Simulation summary

| crystal | symmetry | case | theory | result |
|---|---|---|---|---|
| PbSnI4 | R-3m | - | rev-vdW-DF2 | polycrystalline shear modulus in the Voigt-Reuss-Hill approximation 7.00 GPa; VRH Young's modulus 17.98 GPa; elastic tensor component C11 25.88 GPa; elastic tensor component C12 9.67 GPa; elastic tensor component C13 9.00 GPa |
| Si4Ge3C | P-43m | - | PET-MAD-S 1.6 (machine-learned potential) | polycrystalline shear modulus in the Voigt-Reuss-Hill approximation 65.73 GPa; VRH Young's modulus 162.3 GPa; elastic tensor component C11 164.9 GPa; elastic tensor component C12 70.28 GPa; elastic tensor component C44 81.94 GPa |
| Al2PSb | P-4m2 | - | DFT-PBEsol | polycrystalline shear modulus in the Voigt-Reuss-Hill approximation 35.67 GPa; VRH Young's modulus 90.96 GPa; elastic tensor component C11 123.4 GPa; elastic tensor component C12 28.83 GPa; elastic tensor component C13 50.68 GPa |
| W3Ni | Pm-3m | - | EAM (force field) | polycrystalline shear modulus in the Voigt-Reuss-Hill approximation 44.98 GPa; VRH Young's modulus 123.0 GPa; elastic tensor component C11 177.0 GPa; elastic tensor component C12 143.5 GPa; elastic tensor component C44 84.83 GPa |
| Ga6AlSb3As4 | R3m | - | PET-OMat-S (machine-learned potential) | polycrystalline shear modulus in the Voigt-Reuss-Hill approximation 32.25 GPa; VRH Young's modulus 80.17 GPa; elastic tensor component C11 99.04 GPa; elastic tensor component C12 30.90 GPa; elastic tensor component C13 24.75 GPa; elastic tensor component C33 109.3 GPa |
| Mg2Cu3O5 | R3m | - | MACE-MPA-0 (machine-learned potential) | polycrystalline shear modulus in the Voigt-Reuss-Hill approximation 22.13 GPa; VRH Young's modulus 62.52 GPa; elastic tensor component C11 177.3 GPa; elastic tensor component C12 108.9 GPa; elastic tensor component C13 84.61 GPa; elastic tensor component C33 165.3 GPa |
| MgCoO2 | P3m1 | on the lattice of MgMnO2 | DFT-PBE | polycrystalline shear modulus in the Voigt-Reuss-Hill approximation 42.97 GPa; VRH Young's modulus 111.4 GPa; elastic tensor component C11 156.9 GPa; elastic tensor component C12 67.31 GPa; elastic tensor component C13 54.13 GPa; elastic tensor component C33 154.7 GPa |
| GeSi7 | P-4m2 | - | DFT-r2SCAN | polycrystalline shear modulus in the Voigt-Reuss-Hill approximation 67.81 GPa; VRH Young's modulus 164.1 GPa; elastic tensor component C11 192.9 GPa; elastic tensor component C12 30.56 GPa; elastic tensor component C13 59.45 GPa |